- ScSb (space group P6_3/mmc), at 1 GPa: r2SCAN+rVV10 D(E) averaged from about 0.2 eV below to about 0.2 eV above EF 0.190 states/eV per atom, average electron speed at the Fermi level 5.084 10⁵ m/s
- ordered NiS0.5Te0.5 (space group P-4m2), on the lattice of Cu2STe: HSE06 D(E) averaged from about 0.2 eV below to about 0.2 eV above EF 0.936 states/eV per atom, average electron speed at the Fermi level 4.239 10⁵ m/s